{"formula": "Al7ZrTa16O48", "sg": "Fmmm", "xc": "HSE06", "calculated E_gap [eV]": 0.1}
{"formula": "alpha′-FeCo(110) surface", "xc": "r2SCAN", "workfunction [eV]": 4.9}